[DFT (PBEsol)] Ca-doped rocksalt ZnO with 25% of the cation sites substituted, fully relaxed Zn36Ca12O48 supercell, one special quasi-random structure (remark: not checked against measurements): lattice constant a = 4.396 Å